First-principles data

CsLaHfZrO₆ in #8, 1/1 SL | GGA-PBE | Zr–neighbour distance averaged over the 6 closest atoms 2.122 angstrom | Hf–neighbour distance averaged over the 6 closest atoms 2.114 angstrom